Simulation summary

baddeleyite (ZrO2), niobium–hydrogen defect pair (Nb(Zr)–H(i)), charge +1, spin 1/2, about C1 symmetry, nucleus: Zr with 7 O at 2.05 to 2.26 Å, 3.41 Å from the atom with the most spin by DD-PBE0 on HSE06 geometries (remark: hardly checked against measurements for such a metal; the isotropic part is numerically unsure by about 3 MHz; the isotropic part lacks core polarization) => isotropic component of the ⁹¹Zr hyperfine tensor -11.1 MHz
(101)-oriented α-cristobalite SiO2 with a single-silanol surface concentration of 4.9 × 10¹⁴ cm⁻², C atom (in C5H5Ni; bonded to H, 2 C and Ni; one of 5 alike) of the adsorbed product of the step O-H* + NiCp2 → O-Ni(C5H5)* + CpH, adsorption density 0.61 nm⁻² by r2SCAN ΔSCF on r2SCAN+rVV10 geometries (remark: not checked against measurements; the product may have lower forms) => C 1s core-level shift with respect to C bound to 4 H atoms in gaseous CH4 -0.23 eV, C 1s BE shift, initial-state part (reference: C bonded to 4 H in gas-phase CH4) 1.89 eV, final-state contribution to the C 1s core-level shift relative to C bonded to 4 H in gas-phase CH4 -2.12 eV
NbAs (space group I41md), free-standing (001) slab, 2.95 nm thick,, non-symmetric slab, 20 layers of atoms, niobium-terminated upper face decorated with ordered oxygen adatoms (8.3 nm⁻²), at 300 K, current parallel to the more resistive <100> axis in the film plane by r²SCAN (remark: not checked against measurements) => ballistic conductance per unit width G/W 6.20 G₀/nm, Sharvin conductance per unit cross section GSh/A 0.163 ×10¹⁵ S/m², ballistic conductance per area normalized to the bulk value 3.23, conductivity relative to bulk at the same constant relaxation time 2.77
an O vacancy near the interface of Al2O3 on Al0.25Ga0.75N(0001), 2.9 Å into the amorphous Al2O3 from interface 2, the N face, (000-1), of Al0.25Ga0.75N against Al2O3, total charge +1, reaction: H in the O vacancy → the vacancy + H on a nearby anion by r²SCAN (remark: one path at one site in one model; only H's modes are counted; not checked against measurements) => zero-point energy contribution to the forward reaction barrier for hydrogen (¹H) -0.083 eV, ZPE correction to the forward barrier (D) -0.059 eV, ZPE(transition state) − ZPE(final state) for hydrogen -0.144 eV, ZPE correction to the reverse activation energy (D) -0.102 eV, zero-point vibrational energy (ZPVE) correction to the energy of reaction, with H 0.062 eV, change in reaction energy due to zero-point energy, deuterated 0.044 eV
tellurantimony (Sb2Te3), bismuth substitutional on antimony (BiSb) by r2SCAN+rVV10 with HSE06 band edges (remark: this method missed its lab check) => sole stable charge state 0.00 e
shorted capacitor of wurtzite Al0.67Sc0.33N (0001) on Pt(111) and under Hf-ended HfN(111), 8 cation planes thick, ordered alloy with zigzag chains of the rarer cation, fcc Pt and rock-salt HfN strained to fit the film, abrupt single-domain model, polarized toward the top interface by PBEsol on r2SCAN+rVV10 geometries (remark: the same calculation in HSE06 missed its lab check; a band edge may be pinned at the Fermi level) => electron Schottky barrier height with polarization pointing away from the interface 1.36 eV, n-type SBH (polarization into the interface) 0.18 eV, hole injection barrier at the electrode from which the polarization points away 1.13 eV, Φp (P pointing toward the interface) 2.31 eV
the first transition state in the aqueous oxidation of the Ge-Si bond of GeH(OH)2-SiH3 (a cluster model of SiGe) by H2O2 with HF, 3 further explicit waters, etchant at 1 mol/L, its parts already together, multistep oxidation; at this point: Si-F forms, Ge-Si breaks and 4 H transfers by B3LYP-D4/C-PCM => Ge–Si distance to the leaving group 2.456 Å, modulus of the imaginary frequency ωi 217 cm-1
bare (101) surface of anatase TiO2, C atom (bonded to 3 H and Si; one of 3 alike) of intact adsorbed SiMe3Cl, adsorption density 0.86 nm⁻² by PBEsol ΔSCF on r2SCAN+rVV10 geometries (remark: its lab check passed, but had no case like this; at best metastable, as a reacted form is lower) => C 1s BE (vs. E_vac of the adsorbate-free surface, one-point calibration to experiment) 290.07 eV
Cl substituting for Si at the metastable form of the coincidence interface of C54 TiSi2(001) with N-terminated TiN(111), substituting on the most compressed Si site, one solute atom per 1.38 nm², matched at 7:19 surface cells, rotated by 4.2°, TiN strained by -3.1% and -3.6%, with a the shortest axis and c the longest by r²SCAN (remark: not checked against measurements; an idealized interface, with no sites tried inside the TiN; the clean interface may be only metastable; the solute relaxes over 1 Å off that site) => energy change on moving the solute from a substitutional site in bulk TiSi2 to the segregation site -0.31 eV
clean Mo(110), surface Mo atom (bonded to 10 Mo, and to O of the adsorbate; 0.1 Å above the adsorbate-free surface's top heavy atom; one of 3 alike) beside intact adsorbed Si(nPr)(OMe)3, adsorption density 0.65 nm⁻² by PBEsol ΔSCF on r2SCAN+rVV10 geometries (remark: its lab check passed, but had no case like this; at best metastable, as a reacted form is lower) => binding energy of the Mo 3d5/2 photoemission line (zero at the Fermi level, calibrated using one measured line) 227.80 eV, ΔEB(Mo 3d5/2) relative to the substrate line -0.10 eV
amorphous Ga-Zn-O with Ga:Zn = 1:5, O atom (bonded to 4 Zn; 2.90 Å from the defect) at interstitial H (charge -1; as H on metal; nearest metals Zn at 1.7 Å, Ga at 1.8 Å, Zn at 2.2 Å, Zn at 3.0 Å and Zn at 3.1 Å) by LAK on r2SCAN geometries (remark: such values missed their lab check; a learned potential made the glass; usually not the lowest form at this charge) => ¹⁷O NMR quadrupolar coupling parameter C_Q 1.17 MHz
cubic rocksalt (B1) Zn0.67Mg0.33O with 16.7% strontium substitution on the cation sublattice, unstressed, disorder represented by a single Zn24Mg16Sr8O48 quasirandom cell by r2SCAN+rVV10 => effective CN of O 4.7, mean bond distance of O to its bonded neighbours 2.117 Å